formula & space group & system & functional & substitutional energy [eV] \\
\hline
hafnium tungsten nitride HfW₃N₂ & P4mm & N-site F (next to 4 Hf and 2 W), 1 out of 8 & HSE06 & 1.1 \\